DFT results

DFT (PBEsol) predicts that tetragonal intermetallic Ta2NbAl2 in P4/mbm, tetragonal has a min. optical phonon freq. at Γ (imag. as negative) of 73.71 1/cm.
LC-ωPBE predicts that S substituting for F (site 4 of 5) in NaZr2VF11 in C2/m (1 in 22) has a calculated energy gap between occupied and unoccupied states of 4.690 eV, a cell spin magnetic moment of 5 μ_B and a maximum local spin moment of 2.366 μ_B.
r2SCAN meta-GGA gives Fe replacing Pt in monoclinic CsHPtF6 in C2, monoclinic (1 of 4 replaced) a lattice parameter a of 7.980 Å, a unit-cell parameter b of 8.500 Å, a c-axis length of 4.818 Å, an average distance from the impurity site to the 6 nearest atoms of 1.878 Å and a change in average atomic volume of -1.093 %.
r2SCAN meta-GGA predicts that the (100) surface of Mg2LaPt2 in I4/mmm (6.1 Å film) has a mean nearest-neighbour distance of 2.729 Å, a z_max − z_min of the slab's atomic positions of 4.305 Å and a closest atom–atom distance of 2.603 Å.
DFT (PBEsol) gives triclinic Fe2As2TeSe in P-1, triclinic an average electron effective mass of 1.10 m0.
rVV10 predicts that Bi replacing Te (site 2 of 2) in rhombohedral TaTe2H in R3m, rhombohedral (1 of 32 replaced) has a substitution energy E_sub of 1.6 eV.
rSCAN predicts that monoclinic Ag2In2STe3 in C2, monoclinic (remark: doubtful: it includes the strain energy of another functional's geometry) has a formation energy of -0.4 eV per atom.
DFT (PBEsol) gives a (100) film of BaPdSn3 (about 10 Å thick, with Pt for the outermost Pd) (remark: doubtful) an average DOS within approximately ±0.2 eV of the Fermi level of 0.473 states/eV per atom.
MEAM (force field) gives monoclinic intermetallic PdNi3 in C2/m, monoclinic a GH of 75.02 GPa, a Young's modulus (Voigt–Reuss–Hill average) of 198.5 GPa, a Poisson's ratio (Voigt–Reuss–Hill average) of 0.323, a vL (polycrystal) of 5.441 km/s, a polycrystalline shear wave velocity of 2.781 km/s and a Debye temperature ΘD from the average sound velocity of 404.2 K.
r²SCAN-L predicts that Pd3PtIn4 in Im-3m has a volume per atom of 18 Å3/atom.
DFT (PBEsol) predicts that orthorhombic intermetallic La2Ir2Cu in Immm, orthorhombic has a formation energy of -0.5 eV per atom.
r²SCAN+rVV10 gives Ni substituting for V in scheelite-type ScVO4 in I41/a (1 in 4) a cell spin magnetic moment of 3 μ_B.
r²SCAN+rVV10 gives Ag replacing Pd in monoclinic LaPd2F8 (lanthanum palladium fluoride) in C2/m, monoclinic (1 of 6 replaced) (remark: doubtful: a missing or small moment may come from starting with too little spin, or none) an average DOS within approximately ±0.4 eV of the Fermi level of 0.258 states/eV per atom.
r2SCAN meta-GGA gives a neutral Pt monovacancy (site 2 of 2) in tetragonal intermetallic Y4RuPt3 in P4/mmm, tetragonal (32-atom supercell) (remark: doubtful: the cell, or its vacuum, may be too small for this result) a maximum displacement of a host atom from its unrelaxed position of 0.162 Å.
HSE06 hybrid DFT predicts that hexagonal La2Cu9Mn3P7 (lanthanum copper manganese phosphide) in P-6, hexagonal (remark: not the ground state) has a maximum local spin moment of 4.350 μ_B.
HSE06 hybrid DFT predicts that Al substituting for Zn (4-fold site) in Sr3Cu3Zn8 in Immm (12.5% Al) has an average DOS within approximately ±0.4 eV of the Fermi level of 0.348 states/eV per atom.
r²SCAN0 gives N replacing O in monoclinic vanadium(IV) oxyfluoride in P21/c, monoclinic (1 of 8 replaced) (remark: doubtful) a calculated max. energy gap near EF of 4.466 eV.
r2SCAN meta-GGA predicts that Br substituting for S in Sc4As2SeS in P2/m (1 in 4) has an average DOS within approximately ±0.4 eV of the Fermi level of 0.430 states/eV per atom.
GAM gives orthorhombic intermetallic AgSn2Bi (001) in Cmcm, orthorhombic (17.1 Å slab) an average DOS within approximately ±0.2 eV of the Fermi level of 0.501 states/eV per atom.
HSE06 hybrid DFT gives hexagonal intermetallic Sc3Ru2PdIn3 (10-10) in P-62m, hexagonal (19.8 Å slab) a calculated band gap of 0.0 eV.
HSE06 hybrid DFT predicts that orthorhombic BaSrPt2Te2 (barium strontium platinum telluride) in Imm2, orthorhombic has a volume per atom of 28 Å3/atom.
vdW-DF3-opt2 predicts that the (100) surface plane of orthorhombic Hf3NiGe2 (hafnium nickel germanide) in Pnma, orthorhombic (15.9 Å slab) has a workfunction of 4.5 eV.
r²SCAN+rVV10 predicts that rhombohedral Sn3Se4 (tin selenide) in R-3m, rhombohedral has an average DOS within approximately ±0.2 eV of the Fermi level of 0.395 states/eV per atom.
PBEsol+DMFT predicts that Co2PtNi2 in I4/mmm has a calculated band gap of 0.0 eV.
HISS gives orthorhombic Ba2CdAsBi (110) in Cmc21, orthorhombic (4.6 Å slab) an ionisation energy of 3.2 eV.
PET-MAD-S 1.6 (machine-learned potential) predicts that monoclinic Zn2Ga4SeS7 in Pm, monoclinic (remark: doubtful: it includes the strain energy of another functional's geometry) has a mixing energy relative to ZnGa2Se4 and ZnGa2S4 in the R3m structure of -0.633 meV/atom.
DFT (PBEsol) gives a neutral Lu monovacancy in monoclinic lutetium orthotantalate in P21/c, monoclinic (48-atom supercell) a cell spin magnetic moment of 3 μ_B and a maximum local spin moment of 0.515 μ_B.
HSE06 hybrid DFT gives Sb replacing Se (next to 1 Bi and 3 In) in orthorhombic In2BiSe4 (indium bismuth selenide) in Imma, orthorhombic (1 of 16 replaced) an average DOS within approximately ±0.4 eV of the Fermi level of 0.189 states/eV per atom.
DFT-LDA predicts that a (100) film of MnAl (about 8 Å thick (on the ordered crystal's own axes), with Ga for the outermost Al) has a workfunction of 4.9 eV.
MS-B86bl gives tetragonal intermetallic Zr4AuAg (101) in P4/mmm, tetragonal (12.5 Å slab) a calculated band gap of 0.0 eV.
r²SCAN+SOC predicts that Pt replacing Cu (next to 10 Cu and 2 Rh) in tetragonal intermetallic RhCu8 in I4/mmm, tetragonal (1 of 24 replaced) has an average DOS within approximately ±0.4 eV of the Fermi level of 0.485 states/eV per atom.
r2SCAN meta-GGA gives trigonal SrAgCu2Sb2 (strontium silver copper antimonide) in P-3m1, trigonal an average DOS within approximately ±0.4 eV of the Fermi level of 0.397 states/eV per atom.